Computed values

OH-terminated amorphous InGaZnO$_4$ (6.9 OH nm⁻²), band of the bend of OH bonded to Ga (the lower in wavenumber of 2 such; one mode per cell) at the reacting site after the step O-H* + O-AlMe2* → (O)2AlMe* + CH4 (earlier: AlMe3 monomer binds at O-H and loses Me as CH4), 1.2 nm² cell; GGA-PBEsol (remark: not checked against measurements; one small patch, and a learned potential made the glass; another conformer than in r2SCAN+rVV10; the product may have lower forms; rough, from few k-points); in-plane infrared intensity I$_x$ + I$_y$ per cell 75 km/mol
H-terminated Si(100)-(2×1) (one H per dimer atom), band of the wag of CH2 bonded to C and N (mixed with the umbrella of CH3 bonded to C; 5 modes per cell) at the reacting site after the step Si-H* + Hf(NEt2)4 → Si-Hf(NEt2)3* + HNEt2, 1.2 nm² cell; rev-vdW-DF2 (remark: not checked against measurements; the product may have lower forms); IR band intensity per simulation cell (electric field along the surface normal) 3.8 km/mol
OH-terminated amorphous SiO$_2$ (4.1 OH nm⁻²), band of the antisymmetric C-H stretch of CH3 bonded to C (2 modes per cell) at the reacting site after the step (O)2Hf(NEtMe)2* + H2O → (O)2Hf(NEtMe)(OH)* + HNEtMe (earlier: Hf(NEtMe)4 binds at O-H and loses NEtMe as HNEtMe, then the grafted group loses NEtMe as HNEtMe to another O-H), 1.5 nm² cell; GGA-PBEsol (remark: not checked against measurements; one small patch, and a learned potential made the glass; the product may have lower forms; rough, from few k-points); in-plane infrared intensity I$_x$ + I$_y$ per cell 40 km/mol
β-Si$_3$N$_4$(0001) with 6.0 NH$_2$/nm² and 6.0 NH/nm², band of the scissor of NH2 bonded to Si (3 modes per cell) at the reacting site after the step N-H* + HfBr4 → N-HfBr3* + HBr, 1.5 nm² cell; GGA-PBEsol (remark: not checked against measurements; the product may have lower forms); IR band intensity per simulation cell (electric field along the surface normal) 58 km/mol
hydroxylated monoclinic HfO$_2$(-111) slab carrying 2.3 bridging and 2.3 terminal OH groups per square nanometer, band of the antisymmetric Hf-O stretch of O bonded to two Hf and Ru (mixed with the antisymmetric Hf-O stretch of O bonded to three Hf and Ru; Ru-C stretch of CH bonded to two C and Ru; one mode per cell) at the reacting site after the step O-H* + RuCp2 → O-Ru(C5H5)* + CpH, 1.3 nm² cell; r²SCAN+rVV10 (remark: not checked against measurements; the product may have lower forms; less sure, as it couples to atoms that were held); IR band intensity per simulation cell (electric field along the surface normal) 4.7 km/mol
bare Ru(0001), band of the skeletal bend at N bonded to two C and two Ru (mixed with the rock of CH3 bonded to N; symmetric Ru-N stretch of N bonded to two C and two Ru; the highest in wavenumber of 3 such; one mode per cell) at the reacting site before the step NMe2* → NMe* + CH3* (earlier: NMe2 is adsorbed alone), 1.0 nm² cell; GGA-PBEsol (remark: not checked against measurements); IR band intensity per simulation cell (electric field along the surface normal) 0.2 km/mol
uncovered (110) face of molybdenum, band of the Si-C stretch of CH3 bonded to Si (one mode per cell) at the reacting site before the step Cl* + SiMe3* → SiMe3Cl (earlier: SiMe3Cl dissociates at its bond to Cl), 1.1 nm² cell; rev-vdW-DF2 (remark: not checked against measurements); IR band intensity per simulation cell (electric field along the surface normal) 1.8 km/mol
uncovered (111) face of iridium, band of the scissor of CH2 bonded to C and Ir (mixed with the bend of CH bonded to two C and Ru; one mode per cell) at the reacting site after the step Ru(EtCp)2 → C14H17Ru* + H* (Ru(EtCp)2 dissociates at a C-H bond of an ethyl's CH3), 1.0 nm² cell; GGA-PBEsol (remark: not checked against measurements; the product may have lower forms); IR band intensity per simulation cell (electric field along the surface normal) 0.5 km/mol
GaAs(110), with one OH on each top Ga and one H on each top As, band of the antisymmetric C-H stretch of CH3 bonded to Si (6 modes per cell) at the reacting site after the step O-H* + SiMe3(NMe2) → O-SiMe3* + HNMe2, 1.4 nm² cell; rev-vdW-DF2 (remark: not checked against measurements; the product may have lower forms); IR band intensity per simulation cell (electric field along the surface normal) 29 km/mol